First-principles data

- Ba3NbSn2O9 (space group P-3m1, no. 164): HSE06 (remark: without LO-TO splitting) highest-frequency Γ mode without LO–TO splitting 720 cm-1